First-principles data

DFT (r2SCAN) run on tetragonal AuRhMg2 in P4/mmm finished: interband ε2 (3 eV) = 11, interband ε2 (5 eV) = 3.3
r2SCAN+rVV10 run on 1T-NiTe2 in P-3m1 finished: interband ε2 (3 eV) = 7.7, interband ε2 (5 eV) = 5.3
DFT (r2SCAN) run on cubic Mg3Sc in Pm-3m finished: interband ε2 (0.5 eV) = 64, interband ε2 (0.75 eV) = 58, interband ε2 (1 eV) = 44, interband ε2 (1.25 eV) = 26, interband ε2 (1.5 eV) = 15, interband ε2 (2 eV) = 11
DFT (r2SCAN) run on hexagonal InNiSm in P-62m finished: interband ε2 (0.5 eV) = 48, interband ε2 (0.75 eV) = 34, interband ε2 (1 eV) = 32, interband ε2 (1.25 eV) = 21, interband ε2 (1.5 eV) = 21, interband ε2 (2 eV) = 23
DFT (r2SCAN) run on BaSrAu2Ga2 in P-3m1 finished: interband ε2 (0.5 eV) = 51, interband ε2 (0.75 eV) = 26, interband ε2 (1 eV) = 17, interband ε2 (1.25 eV) = 16, interband ε2 (1.5 eV) = 18, interband ε2 (2 eV) = 11
DFT (r2SCAN) run on triclinic AuAg6Sb in P-1 finished: interband ε2 (3 eV) = 8.0, interband ε2 (5 eV) = 4.3
DFT (r2SCAN) run on Ba2PtZn3Ge4 in P-4m2 finished: interband ε2 (0.5 eV) = 74, interband ε2 (0.75 eV) = 54, interband ε2 (1 eV) = 41, interband ε2 (1.25 eV) = 16, interband ε2 (1.5 eV) = 11, interband ε2 (2 eV) = 13
DFT (r2SCAN) run on Ba2Pt3CuZn4 in P-4m2 finished: interband ε2 (0.5 eV) = 54, interband ε2 (0.75 eV) = 42, interband ε2 (1 eV) = 35, interband ε2 (1.25 eV) = 30, interband ε2 (1.5 eV) = 25, interband ε2 (2 eV) = 14
DFT (r2SCAN) run on monoclinic Al3Au7La2 in P2/m finished: interband ε2 (0.5 eV) = 100, interband ε2 (0.75 eV) = 57, interband ε2 (1 eV) = 31, interband ε2 (1.25 eV) = 21, interband ε2 (1.5 eV) = 16, interband ε2 (2 eV) = 12
DFT (r2SCAN) run on orthorhombic CuNiLaCa in Amm2 finished: interband ε2 (3 eV) = 9.9, interband ε2 (5 eV) = 3.8
r2SCAN+rVV10 run on rhombohedral SnAgNa2Cl6 in R3 finished: interband ε2 (3 eV) = 0.41, interband ε2 (5 eV) = 1.0
DFT (r2SCAN) run on NbAuGa in P21/m finished: interband ε2 (0.5 eV) = 32, interband ε2 (0.75 eV) = 24, interband ε2 (1 eV) = 22, interband ε2 (1.25 eV) = 23, interband ε2 (1.5 eV) = 25, interband ε2 (2 eV) = 24
DFT (r2SCAN) run on tetragonal Ga8Ir4B in I4_1/acd finished: interband ε2 (0.5 eV) = 22, interband ε2 (0.75 eV) = 17, interband ε2 (1 eV) = 11, interband ε2 (1.25 eV) = 8.4, interband ε2 (1.5 eV) = 6.8, interband ε2 (2 eV) = 17
DFT (r2SCAN) run on rhombohedral Rh9La2Ba in R-3m finished: interband ε2 (3 eV) = 15, interband ε2 (5 eV) = 8.5
DFT (r2SCAN) run on tetragonal Al2ScCa in P4/mmm finished: interband ε2 (3 eV) = 13, interband ε2 (5 eV) = 4.7
DFT (r2SCAN) run on tetragonal PdYAsO in P4/nmm finished: interband ε2 (0.5 eV) = 12, interband ε2 (0.75 eV) = 15, interband ε2 (1 eV) = 8.4, interband ε2 (1.25 eV) = 2.9, interband ε2 (1.5 eV) = 1.2, interband ε2 (2 eV) = 0.97